Calculations on hydrogen interstitial defect in a-In-Ga-O, In/Ga = 1/5 (180-atom cell, configuration 6) with r2SCAN + transition-state theory (remark: a learned potential made the glass; the activation energy is too high, to judge by measurements) yield a log10 of the defect's diffusivity in cm²/s (at 100 °C, Fermi level at the conduction band minimum, with trapping at charge -1) of -22.7, a log10 of the defect's diffusivity in cm²/s (at 200 °C, Fermi level at the conduction band minimum, with trapping at charge -1) of -18.3, a log10 of the defect's diffusivity in cm²/s (at 300 °C, Fermi level at the conduction band minimum, with trapping at charge -1) of -15.3 and a log10 of the defect's diffusivity in cm²/s (at 400 °C, Fermi level at the conduction band minimum, with trapping at charge -1) of -13.2.
With r2SCAN+rVV10, we obtain for the reaction Si-N + HCl → Si-Cl + H-N of one molecule with one Si-N bond in non-crystalline SiCN hydrogenated to 39 at.% H (cell formula Si36N22C28H54) (at one 1.77 Å bond picked as typical, with the attacked Si bonded to 1 N and 3 C, and the leaving N to 3 Si at angles of 113° and 119° to the bond, at the transition state) (remark: the glass is a bond-switching model; the highest of 2 saddles) a distance from the attacked Si to the leaving N of 2.45 Å, a distance from the attacked Si to the molecule's Cl of 2.53 Å, a distance from the molecule's Cl to the transferred H of 1.94 Å and a distance from the leaving N to the transferred H of 1.04 Å.
Calculations on the gas-phase addition of Si2H6 to MoO2Cl2 to form MoO(SiH3O)(SiH3)Cl2 with ωB97X-D3(BJ) yield a Hirshfeld charge on the Mo in the first reactant of 0.89 e, a Si-Si distance (reacting bond in the second reactant) of 2.33 Å, a Si-Si Mayer bond order (reacting bond in the second reactant) of 0.95 and a Hirshfeld charge on the Si at the reaction site in the second reactant of 0.2 e.
Calculations on SiH* on Ru(0001) with rev-vdW-DF2 yield a shortest bond from adsorbate Si to surface Ru of 2.38 Å and a Si-H bond length within the adsorbate of 1.50 Å.
Calculations on an In atom (bonded to 5 O; 3.90 Å from the defect) at interstitial H (charge -1; as H on metal; nearest metals Zn at 1.7 Å, Zn at 1.7 Å, Zn at 2.7 Å, In at 2.9 Å and Zn at 3.0 Å) in amorphous In-Ga-Zn oxide (In:Ga:Zn = 1:1:2) with HSE06 on r2SCAN geometries (remark: such values missed their lab check, which had only other elements; a learned potential made the glass; usually not the lowest form at this charge) yield a quadrupole coupling C_Q of ¹¹⁵In of 235 MHz.
With HSE, we obtain for an O vacancy with added N near the interface of amorphous Al2O3 on amorphous InGa3Zn2O8 (2.6 Å into the amorphous InGa3Zn2O8 from interface 1) (remark: one site in one model) a net spin moment (charge state 0) of 1 μB, a length of the N atom's shortest bond, to Ga (charge state 0) of 1.852 Å, an intrinsic atomic orbital (IAO) charge of the N atom (charge state 0) of -0.97 e and a largest Hirshfeld spin of one atom, on N (charge state 0) of 0.74 μB.
With collision-limit rate theory on ωB97M-V//ωB97X-D3(BJ), we obtain for the gas-phase protolysis ZnCl2 + HN(CH3)2 → Zn(N(CH3)2)Cl + HCl (remark: this method missed its lab check on rates; no saddle was found, and the real rate may be far lower) a log10 of an upper bound on the rate constant in cm³ molecule⁻¹ s⁻¹ (100 °C, high-pressure limit) of -25.5, a log10 of an upper bound on the rate constant in cm³ molecule⁻¹ s⁻¹ (200 °C, high-pressure limit) of -22.1, a log10 of an upper bound on the rate constant in cm³ molecule⁻¹ s⁻¹ (300 °C, high-pressure limit) of -19.8 and a log10 of an upper bound on the rate constant in cm³ molecule⁻¹ s⁻¹ (400 °C, high-pressure limit) of -18.3.
Calculations on the elementary step CH3NH2* → CH3* + NH2* on Al3Sc(111) with mixed Al/Sc termination with r2SCAN+rVV10//rev-vdW-DF2 (remark: not checked against measurements) yield a reaction energy (each species adsorbed separately) of -0.74 eV.
With LAK on r2SCAN geometries, we obtain for an O atom (bonded to 1 In, 1 Ga and 2 Zn at 1.88 to 2.27 Å) in amorphous In-Ga-Zn oxide (In:Ga:Zn = 2:1:1) (defect-free, quenched sample 5) (remark: such values missed their lab check; a learned potential made the glass) a quadrupole coupling C_Q of ¹⁷O of 1.73 MHz.
Calculations on a surface Si atom (bonded to Si and Ge, and to 2 O of the adsorbate; level with the adsorbate-free surface's top heavy atom) beside intact adsorbed O3 on Si0.5Ge0.5(100)-(2×1) slab whose dimer atoms each carry one H (areal coverage of 0.82 per square nanometer) with r2SCAN ΔSCF on r2SCAN+rVV10 geometries (remark: one random arrangement of the alloy; at best metastable, as a reacted form is lower; a bond of the surface opens) yield a core-level Si 2p3/2 binding energy (from the vacuum level of the adsorbate-free surface, calibrated to one measured line) of 105.69 eV, a core-level Si 2p3/2 binding-energy shift (relative to the substrate's own line) of 1.74 eV, an initial-state part of the Si 2p3/2 shift (relative to the substrate's own line) of 1.08 eV and a final-state (screening) part of the Si 2p3/2 shift (relative to the substrate's own line) of 0.66 eV.
Calculations on GaEt3 adsorbed on bare InP(110) (intact molecule, surface coverage 0.68 nm^-2) with r2SCAN+rVV10 yield a net Bader charge on the adsorbate of -0.11 e and a vacuum level shift on adsorption of -0.10 eV.
With r2SCAN + a Boltzmann size-effect model, we obtain for OsSi (Pm-3m) ((111) single crystal, transport along [10-1], fully diffuse surface scattering (p = 0)) (remark: not checked against measurements; its bulk resistivity comes from a calculation that missed its lab check) a thin-film resistivity at 295 K (5 nm thick) of 22.5 μΩ cm, a thin-film resistivity at 295 K (10 nm thick) of 14.5 μΩ cm and a thin-film resistivity at 295 K (20 nm thick) of 9.92 μΩ cm.
With r2SCAN+rVV10, we obtain for the reaction Mo(CO)6 → Mo(CO)5* + CO* (dissociative adsorption) on bare Pt(111) facet (surface supercell of 1.07 nm²) (remark: its electronic state is in doubt) a Mo-C distance at the transition state (a bond that the reaction breaks) of 2.65 Å and a lower bound on the transition state's imaginary frequency of 115 cm-1.
Calculations on the reaction O-H* + HfCp2Cl2 → O-Hf(C5H5)2Cl* + HCl (HfCp2Cl2 = dichlorobis(cyclopentadienyl)hafnium) at a full inhibitor layer of (dimethylamino)trimethylsilane (bound by SiMe3(NMe2) + H* → SiC3H9* + C2H7N; 2.8 per nm²), less one molecule per cell, on amorphous SiO2 with 4.1 OH per 100 Å² of surface (supercell area of 1.45 nm²) with r2SCAN+rVV10 (remark: not checked against measurements; one patch of a glass that a learned potential made; the slab has a lower form) yield a transition-state energy (relative to the separated reactants) of 0.69 eV, an activation barrier (from the adsorbed state) of 1.53 eV, a shift of the transition-state energy by the inhibitor (inhibited less uninhibited surface, each at its best site) of 1.13 eV, a reaction energy (from the separated reactants to the adsorbed products) of 0.63 eV and a reaction energy (from the separated reactants to the separated products) of 1.01 eV.
Calculations on the gas-phase dissociative electron attachment e⁻ + SiF(NMe2)3 → Si(NMe2)3 + F⁻ with r2SCAN-D4//ωB97X-D3(BJ) (remark: not checked against measurements) yield a thermochemical threshold energy at 0 K of 3.53 eV.
With GGA-PBEsol, we obtain for SnS-structured monolayer GeS (at +4% strain along the armchair axis with the other axis held, in a form with the polar displacement turned along the zigzag axis, on the polar form's lattice) (remark: not checked against measurements) an energy relative to the polar form of 198.01 meV per 4-atom cell.
With harmonic transition-state theory on r2SCAN+rVV10//rev-vdW-DF2, we obtain for the elementary step SiCl2* + * → SiCl* + Cl* on tetragonal MoSi2(112) with Si termination (remark: the same calculation in rev-vdW-DF2 missed its lab check on barriers) a log10 of the forward rate constant in s⁻¹ (200 °C) of 8.6, a log10 of the forward rate constant in s⁻¹ (300 °C) of 9.3, a log10 of the forward rate constant in s⁻¹ (400 °C) of 9.8 and a log10 of the reaction probability per collision from the gas (300 °C) of 0.0.
Calculations on N on O's site next to Sb on Sn's site in rutile SnO2 (P42/mnm) (charge 0, atom: O with 1 Sb at 2.03 Å and 2 Sn at 2.10 to 2.11 Å, 2.0 Å from the defect) with r2SCAN ΔSCF (remark: such values missed their lab check) yield a core-level O 1s binding-energy shift (relative to the perfect crystal) of 0.31 eV, an initial-state part of the O 1s shift (relative to the perfect crystal) of 0.41 eV and a final-state (screening) part of the O 1s shift (relative to the perfect crystal) of -0.10 eV.
Calculations on the N_i–F_C pair in 4H-SiC (4H polytype, charge +1, spin 1/2, on the hexagonal site of C, about Cs symmetry, nucleus: Si with 1 N at 1.78 Å and 3 C at 1.86 to 1.87 Å, 1.78 Å from the atom with the most spin) with r2SCAN on HSE06 geometries (remark: a lower, rearranged state exists; the isotropic part lacks core polarization) yield an isotropic ²⁹Si hyperfine coupling a of 20.0 MHz and an axial ²⁹Si hyperfine coupling b (A∥ = a + 2b) of 0.51 MHz.
Calculations on Ca5Au4 (P21/c) (DFT-r2SCAN optimised structure, c0 < a0 < b0) with r2SCAN + SOC + Boltzmann transport with a constant relaxation time (remark: the same calculation in r2SCAN missed its lab check on Hall coefficients for a constant mean free path) yield an ordinary weak-field Hall coefficient at 295 K (negative if electron-like) (averaged over directions) of -2.92 ×10⁻¹⁰ m³/C.
Calculations on a Re_Mo center in 2H-MoSe2 (P63/mmc) with DD-RSH-CAM yield a zero phonon line (hole capture at charge 0) of 0.92 eV, a relaxation energy (hole capture at charge 0) of 0.19 eV, a mean phonon energy (hole capture at charge 0) of 20 meV, a lower bound on the Huang Rhys factor (hole capture at charge 0) of 9.8, a classical barrier to nonradiative capture (hole capture at charge 0) of 0.68 eV and an emission peak if radiative (hole capture at charge 0) of 0.73 eV.
With RPBE//r2SCAN+rVV10, we obtain for the etch step (*Si)2(*SiCl)Si• + CF3I(g) → (*Si)2(*SiCl)SiI + CF3(g) (the dangling bond taking I from CF3I) on Si(100)-(2×1), with one Cl on each dimer atom (1.18 nm² cell) (remark: not checked against measurements) a reaction energy (from the separated reactants to the separated products) of -0.16 eV, a reaction energy (from the separated reactants to the adsorbed products, before desorption) of -0.10 eV and a desorption energy of the gaseous product of -0.07 eV.
Calculations on Nb-substituted SnO2 (P42/mnm, 3.12% of the Sn sublattice, dopant concentration 8.6×10²⁰ cm⁻³) (non-SOC calculation, ordered array of neutral impurities, host at its undoped r2SCAN lattice constants) with r²SCAN (remark: the same calculation in HSE06 missed its lab check; its carriers are neither clearly free nor bound) yield a computed change in the band gap on doping (between the host-like band edges) of 0.116 eV.
With transition-state theory on CCSD(T)//ωB97M-V, we obtain for the gas-phase reaction MoHI3 → MoI2 + HI (remark: not checked against measurements; the program warned about an electronic state; the products need a change of spin) a log10 of the high-pressure rate constant in s⁻¹ (200 °C) of -15.7, a log10 of the high-pressure rate constant in s⁻¹ (300 °C) of -10.4 and a log10 of the high-pressure rate constant in s⁻¹ (400 °C) of -6.8.
With r²SCAN, we obtain for B_i at the Σ3(111)[1-10] STGB in bcc W (0.17 nm² of boundary per B atom, tensile test along the boundary normal at T = 0 K, in-plane lattice constants held fixed, 30-site bicrystal, shortest in-plane dimension 4.5 Å, boundary separation 14 Å, zero strain at the length of the solute-free bicrystal) (remark: not fully relaxed) a radius of the largest void, to the nearest nucleus (at 24% strain) of 2.7 Å and a largest lateral slip between neighbouring atoms (at 24% strain) of 2.8 Å.
With r2SCAN + transition-state theory, we obtain for H_i in amorphous InGaZnO4 (168-atom cell, configuration 5) (remark: a learned potential made the glass; not checked against measurements) a ratio of the proton's diffusivity to the deuteron's (at 100 °C) of 1.6, a ratio of the proton's diffusivity to the deuteron's (at 200 °C) of 1.4, a ratio of the proton's diffusivity to the deuteron's (at 300 °C) of 1.3 and a ratio of the proton's diffusivity to the deuteron's (at 400 °C) of 1.3.
With r²SCAN, we obtain for a Hf_Ga center in ZB GaAs (charge state +1) an on-site force constant of Hf (in any direction) of 14.1 eV/Å².
With LAK, we obtain for Sc2Pt3Si2 (Pbam) (DFT-r2SCAN optimised structure, c0 < a0 < b0) a product ρλ of resistivity and mean free path (constant mean free path, along a) of 121 ×10⁻¹⁶ Ω m², a product ρλ of resistivity and mean free path (constant mean free path, along b) of 50.7 ×10⁻¹⁶ Ω m², a product ρλ of resistivity and mean free path (constant mean free path, along c) of 36.1 ×10⁻¹⁶ Ω m² and a product ρλ of resistivity and mean free path (constant mean free path, from the conductivity's mean over directions) of 53.9 ×10⁻¹⁶ Ω m².
Calculations on MoOCl4 adsorbed on a full inhibitor layer of butylphosphonic acid (bound by BuPO3H2 → PC4H10O3* + ½ H2; 5.6 per nm²) on clean TiN(100) surface (supercell area of 1.78 nm²) with rev-vdW-DF2//r2SCAN+rVV10 (remark: not checked against measurements; the adsorbed precursor is ionized, so this holds only at about one per cell) yield a molecular adsorption energy (negative if bound) of -1.19 eV.
Calculations on a single Sn adatom supported on a MoS2 monolayer sheet with GGA-PBEsol (remark: the same calculation in r2SCAN+rVV10 missed its lab check on metal adatoms; functionals disagree on its spin) yield an adsorption energy from the free atom (negative if bound) of -1.210 eV.
Calculations on layered hexagonal (held flat) Al0.67Sc0.33N with Ge on 12.5% of the cation sites and compensating vacancies on 4.17% of the cation sites (stress-free, one quasi-random Al24Sc16Ge6N48 cell) with r2SCAN+rVV10 yield a mean Bader charge of Al of 2.51 e, a mean Bader charge of Sc of 1.89 e, a mean Bader charge of Ge of 2.07 e and a mean Bader charge of N of -2.14 e.
Calculations on the initial uptake of bis(cyclopentadienyl)dihydridomolybdenum with no inhibitor on bare TiN(100) against amorphous Al2O3 terminated by 7.2 OH per nm² (gas-phase precursor at a pressure of 10 Pa) with transition-state theory on optB88-vdW//r2SCAN+rVV10 (no better than guessing on published processes) (remark: r2SCAN+rVV10 missed its lab check on sticking probabilities; first steps on ideal surfaces, not a film's selectivity; one patch of a glass that a learned potential made; the limits are for a further step that takes 1 s or no time; the slab has a lower form; this approach missed its lab check on selectivity; uptake on TiN(100) may be too high) yield a lower limit of log10 of the uptake rate on TiN(100) over that on Al2O3 (150 °C) of 0.0 and a upper limit of log10 of the uptake rate on TiN(100) over that on Al2O3 (150 °C) of 8.4.